Simulation summary

[PBEsol] AuCuCoSn (P3m1), at 5 GPa: density of states within about 0.2 eV of the Fermi energy = 0.624 states/eV per atom, average band velocity magnitude at EF = 3.577 10⁵ m/s, free-carrier plasma energy averaged over all directions = 4.070 eV, basal-plane Drude plasma energy ħω_p = 4.297 eV, free-carrier plasma energy in the c direction = 3.573 eV, direction-averaged ρλ = 12.28 10⁻¹⁶ Ω m²
[rVV10] cobalt rhodium sulfide (CoRh3S8) (R-3m, #166) (remark: without LO-TO splitting): ω_max(Γ) = 319 1/cm
[SCAN+rVV10] TeO2 (Aea2, #41): heat of formation = -0.89 eV/atom; vs lab value: TeO2 (P41212): formation enthalpy = -77.69 kcal/mol (298 K)
[r2SCAN] 2H-YCuO2 (P63/mmc), +2.4% shear strain between [11-20] and [1-100]: E_strained − E_unstrained = 1.688 meV atom⁻¹, shear stress component = 1.472 GPa
[PBEsol] ordered W0.75Mo0.25 (Pm-3n, #223): VRH Poisson's ratio = 0.307, isotropic aggregate VP = 5.391 km/s, transverse elastic wave velocity in the polycrystal = 2.843 km/s, θD from elastic constants = 376.5 K
[r2SCAN] B20 RuGe, uniaxial [110] strain of +1%, laterally clamped: mean NN distance = 2.452 angstrom, minimum first-shell coordination distance d_min of Ru = 2.447 angstrom, maximum distance from Ru to its first-shell neighbors = 2.996 angstrom
[PBEsol] B11 TiAu (P4/nmm, #129): heat of formation = -0.48 eV/atom
[MACE-MPA-0 (machine-learned potential)] Ta2CrMn2Fe (C2/m): bulk modulus B0 = 224 GPa